Simulation summary

| compound | space group | case | functional | remark | result |
|---|---|---|---|---|---|
| CuAu-ordered GaAlAs<sub>2</sub>(112) | - | GaAlAs<sub>2</sub> termination above GaAlAs<sub>2</sub>, from the bulk band edges | hybrid DFT (HSE06) | - | electron affinity χ 3.72 eV |
| BaAu<sub>2</sub>GeS<sub>4</sub>(010) | No. 20 | Ba termination above 2 S, from the bulk band edges | hybrid DFT (HSE06) | - | electron affinity χ 1.86 eV |
| Y<sub>2</sub>Sc<sub>4</sub>Ge<sub>3</sub>O<sub>2</sub>(101) | No. 139 | ScO termination above Y | DFT (r2SCAN) | - | WF 2.75 eV |
| VFe<sub>2</sub>B<sub>4</sub>(011) | No. 71 | a half layer of V termination above Fe | DFT (r2SCAN) | - | WF 4.09 eV |
| CaCu5-type YFe<sub>5</sub>(10-11) | - | a half layer of Fe termination above Fe and YFe<sub>2</sub> | DFT (r2SCAN) | - | direction-averaged surface stress (tensile positive) 1.1 N/m |
| GaAl<sub>3</sub>P<sub>4</sub> | No. 215 | Al vacancy, defect formation energy minimized over growth conditions | r²SCAN with HSE06 band edges | further charges may be stable | formation energy with the Fermi level at midgap 3.72 eV |
| PrRe<sub>4</sub>Si<sub>2</sub>(110) | No. 65 | Si termination above Re | DFT (r2SCAN) | - | WF 4.97 eV |
| inverse perovskite Ba<sub>3</sub>PbO(111) | - | a half layer of O termination above Ba<sub>3</sub>Pb | r²SCAN+rVV10 | - | direction-averaged surface stress (tensile positive) 0.0 N/m |
| LaV<sub>3</sub>O<sub>9</sub> | No. 11 | vanadium vacancy, Wyckoff 2e, x = 0.74, y = 0.25, z = 0.35 | r²SCAN with HSE06 band edges | - | N<sub>unpaired</sub> (q = +1) 0.00; N<sub>unpaired</sub> (q = 0) 1; N<sub>unpaired</sub> (q = -1) 2; N<sub>unpaired</sub> (q = -2) 1; N<sub>unpaired</sub> (q = -3) 0.00; N<sub>unpaired</sub> (q = -5) 0.00 |
| Sr3TiRuO7 | I4mm | (001) surface, ending in O over Sr | DFT (r2SCAN) | - | average surface energy 0.75 J m-2; average of the principal surface stresses (mean of both faces, tension positive) 1.3 N/m |
| Bi<sub>12</sub>SnO<sub>20</sub>(310) | No. 197 | Bi (out of Bi<sub>2</sub>O<sub>4</sub>) termination above a half layer of O, O, 2 O, a half layer of O, BiO<sub>4</sub> (out of Bi<sub>2</sub>O<sub>4</sub>) and Bi<sub>2</sub>O, from the bulk band edges | hybrid DFT (HSE06) | - | ionization energy 5.77 eV |
| TiIrPtAl(101) | No. 119 | Ti termination above Ir and, on the other side, Pt termination above Al | DFT (r2SCAN) | - | average surface energy 2.36 J m-2; average of the principal surface stresses (mean of both faces, tension positive) 3.5 N/m |
| LaNI | No. 12 | - | r²SCAN+rVV10 | - | smallest nitrogen–nitrogen separation d<sub>min</sub> 1.40 Å; shortest La–N distance 2.37 Å; shortest La–I distance 3.26 Å |
| β-Ga2O3 | C2/m | Be on Ga's site next to C on O's site | hybrid DFT (HSE06) | shallow levels aren't counted | lowest stable q -2 e |
| Sr<sub>5</sub>SeS<sub>4</sub>(010) | No. 12 | Sr<sub>5</sub>SeS<sub>4</sub> termination above Sr<sub>5</sub>SeS<sub>4</sub>, from the bulk band edges | hybrid DFT (HSE06) | - | electron affinity χ 1.88 eV |
| TaTe<sub>4</sub>I | No. 2 | - | r²SCAN+rVV10 with HSE06 band edges | - | n-type doping limit (E<sub>CBM</sub> − E<sub>F</sub>) -0.25 eV |
| Bi<sub>3</sub>Ga<sub>5</sub>O<sub>12</sub> | No. 230 | O self-interstitial | r²SCAN with HSE06 band edges | further charges may be stable | E(0/-2) - E<sub>VBM</sub> 1.47 eV; E<sub>CBM</sub> - E(0/-2) 2.94 eV |
| wurtzite GaN | - | substitutional Be impurity at the Ga site paired with a substitutional Mg impurity at the Ga site | DFT (r2SCAN) | - | E(-1/-2) - E<sub>VBM</sub> 0.55 eV |
| RbSbO<sub>2</sub>(010) | No. 15 | Rb termination above Sb, from the bulk band edges | hybrid DFT (HSE06) | - | electron affinity χ 1.05 eV |
| Ag<sub>3</sub>In<sub>2</sub>(PO<sub>4</sub>)<sub>3</sub>(100) | No. 15 | O termination above O and Ag<sub>3</sub>P, from the bulk band edges | DFT (r2SCAN) | - | ionization energy 6.08 eV |
| La<sub>3</sub>YO<sub>6</sub> | No. 148 | - | DFT (r2SCAN) | - | distance to the convex hull 4 meV per atom; cohesive energy 7.02 eV/atom; density 5.71 g/cm³ |
| FeCo<sub>6</sub>Al<sub>5</sub>(021) | No. 65 | a half layer of Al termination above Co, Al, Co, Al, Co and Fe | DFT (r2SCAN) | - | site-projected magnetic moment of the outermost Fe atoms 2.96 μB |
| InAlP<sub>2</sub> | No. 115 | migration of the Al interstitial, ion charge: 3, path: the easiest | r²SCAN on a learned potential's paths | - | migration energy ΔE<sub>m</sub> 1.65 eV |
| Lu<sub>2</sub>WO<sub>6</sub> | No. 19 | self-trapped hole (STH) | DFT (r2SCAN) | - | trapping energy 0.93 eV; E<sub>t</sub> − E<sub>v</sub> 2.25 eV; lattice deformation energy 1.32 eV; hopping energy barrier E<sub>hop</sub> 0.48 eV |